Calculated properties

CSe2 in Pnma, #62
functional: rVV10
formation energy: 0.66 eV/atom

SrCa2Sn4 in Immm, #71
functional: AM05
formation energy: -0.58 eV/atom